Computed values

crystal, space group, system, theory, remark, result
4H-silicon carbide, -, "V_{Si} defect, 4H polytype, charge -3, spin 1/2, on the quasi-cubic site of Si, about Cs symmetry, nucleus: C with 4 Si at 1.88 to 1.90 Å, 2.99 Å from the atom with the most spin, mean of 2 alike", HSE06, -, ¹³C hyperfine tensor eigenvalue with the smallest absolute value 3.04 MHz; principal ¹³C hyperfine coupling constant of intermediate magnitude 3.23 MHz; largest-magnitude principal value of the ¹³C hyperfine tensor 7.17 MHz; core polarisation term of the ¹³C isotropic HFCC -0.94 MHz
the aqueous cleavage of the P-O bond of PO(OH)2-OPO(OH)2 (a cluster model of phosphosilicate glass) by water (helped by H3PO4), -, "3 further explicit waters, etchant at 1 mol/L, direct path with no adduct", ωB97M-V/C-PCM//B3LYP-D4, this method missed its lab check, "ΔG_RC relative to isolated reactants (T = 25 °C) -29.1 kJ mol⁻¹; Gibbs energy at 25 °C of the activated complex (forming P···O, breaking P···O, transfer of 2 H) minus that of the isolated reactants 92.9 kJ mol⁻¹; Gibbs free energy of the product complex relative to the separated reactants at 25 °C -57.5 kJ mol⁻¹"
fully strained In0.5Ga0.5As epilayer on InP(001), -, P atom (bonded to 4 In at 2.55 to 2.56 Å; 2.3 Å into the InP from the interface) in a stack, r²SCAN ΔSCF on HSE06 geometries, atoms' shifts narrowly missed their lab check; one small model of the interface; the alloy is an ordered stand-in, P 2p core-level shift with respect to the mean binding energy in the InP interior -0.01 eV
monoclinic zirconium dioxide, #14, "N_{O}-H_{i} pair, charge +2, at a 3-fold site of O, C1 symmetry, local vibrational mode: the 3rd highest of 3, mainly a stretch of O-N", r²SCAN, -, fractional contribution of the defect's nitrogen atom to the kinetic energy of the mode 0.51; mode kinetic energy fraction on O at 1.48 Å from the defect's N 0.42; fractional contribution of the defect's hydrogen atom to the kinetic energy of the mode 0.04
H-adatom-covered ε-TaN(10-11) (N-terminated), -, A = 1.12 nm², r²SCAN+rVV10//rev-vdW-DF2, not checked against measurements; lies above a mixture of thinner and denser layers in rev-vdW-DF2, "average formation energy per adsorbate at a coverage of 10.7 nm⁻², relative to gas-phase H2 -0.76 eV"
wurtzite Al0.75Sc0.25N with substitutional Be (8.33% of cations) and substitutional O (8.33% of anions), -, "σ = 0, monodomain, single SQS configuration, Al32Sc12Be4N44O4", PBEsol, not checked against measurements, elastic tensor component C11 277 GPa; elastic tensor component C12 125 GPa; elastic tensor component C13 113 GPa; elastic tensor component C33 206 GPa; elastic tensor component C44 94 GPa
beta-silicon nitride, -, "N_{Si} defect, lowest-energy configuration for each charge state", r²SCAN, the supercell may bias an open shell's anisotropy; not checked against measurements, "algebraically smallest eigenvalue of P_ij, the elastic dipole tensor, in the 0 charge state (positive if the crystal expands) -16.1 eV; intermediate eigenvalue of the elastic dipole tensor in charge state 0 (positive for lattice expansion) -11.7 eV; P_1 in the 0 charge state (elastic dipole principal values ordered P_1 ≥ P_2 ≥ P_3, positive for dilatation of the crystal) 2.9 eV"
the reaction SiOH* → OH* + Si* on Si-terminated hexagonal MoSi2(10-11), -, -, rev-vdW-DF2, -, "d_TS(O-Si), breaking bond 2.01 Å; TS imaginary mode frequency with a frozen slab (absolute value) 89 1/cm; net atomic Bader charges summed over the adsorbate in the transition state -0.49 e; zero-point energy contribution to the forward activation barrier -0.01 eV"
phosphosilicate glass with one P to eight Si (modelled as Si32P4O74), -, "one Ne atom, at one cell's bottleneck, in a ring of 6 Si and 6 O atoms, centred 2.25 Å from the nearest atom of the undisturbed glass, closest contact Ne to O 2.46 Å, at the transition state", r²SCAN+rVV10, "the glass is a bond-switching model; the top is approximate, as no saddle converged", net charge on the Ne atom by Bader partitioning -0.03 e; Δr_max of the host atoms 0.89 Å; deformation energy of the glass 0.19 eV
gaseous Ni(EtCp)F, -, name: (ethylcyclopentadienyl)fluoronickel, ωB97M-V//ωB97X-D3(BJ), -, energy change on structural relaxation of the anion after vertical electron attachment -0.19 eV
polar orthorhombic (Pca21) ZrO2 with Sb on 6.25% of the cation sites and compensating vacancies on 1.56% of the O sites, -, "stress-free, one quasi-random Zr30Sb2O63 cell, uniform polarization reversal with the polar and spacer layers swapping roles", r²SCAN+rVV10, not checked against measurements, "activation barrier for ferroelectric switching 50.6 meV per formula unit; energy of the switched state relative to the initial state, with the dopant sites unchanged 24.6 meV per formula unit; spontaneous polarization P_s (half the switched charge along c) 46.6 μC/cm2"
the reaction CHNH* → CNH* + H* on Sc/Si-terminated ScSi(010) (axes c < a < b), -, -, RPBE//rev-vdW-DF2, not checked against measurements, reaction energy with each species adsorbed separately -0.03 eV
wurtzite Al0.75Sc0.25N alloyed with Ga at 16.7% of the cation sites, -, "(0001) layer biaxially strained by -1%, one quasi-random Al28Sc12Ga8N48 structure, one polar domain", PBEsol, not checked against measurements, "e33 1.78 C/m²; e31 -0.72 C/m²; e15 -0.36 C/m²; e31,f -1.57 C/m²"
ligand redistribution NbF5(g) + TiCl4(g) → NbClF4(g) + TiCl3F(g), -, -, collision-limit rate theory on ωB97M-V//ωB97X-D3(BJ), "not checked against measurements; no saddle was found, and the real rate may be far lower; one step's saddle wasn't found in DFT", log10 of an upper limit on the rate constant (cm³ molecule⁻¹ s⁻¹) at 100 °C in the high-pressure limit -9.8; log10 of an upper limit on the rate constant (cm³ molecule⁻¹ s⁻¹) at 200 °C in the high-pressure limit -9.7; log10 of an upper limit on the rate constant (cm³ molecule⁻¹ s⁻¹) at 300 °C in the high-pressure limit -9.6; log10 of an upper limit on the rate constant (cm³ molecule⁻¹ s⁻¹) at 400 °C in the high-pressure limit -9.6
bare Mo(110), -, "surface Mo atom (bonded to 10 Mo, and to Cl of the adsorbate; level with the adsorbate-free surface's top heavy atom; one of 8 alike) beside reacted WCl5 (split into ClW (on Mo) and 4 × Cl (on Mo)), coverage 0.89 per nm²", r²SCAN+rVV10, other products may be lower, lower end of the Mo–Mo bond-length range 2.62 Å; maximum Mo–Mo bond length 3.16 Å; surface–adsorbate Mo–Cl bond length 2.47 Å
gas-phase dissociation CoCl2(OMe2)⁺ → CoCl(OMe2) + Cl⁺, -, -, ωB97M-V//ωB97X-D3(BJ), not checked against measurements, D(0 K) 7.55 eV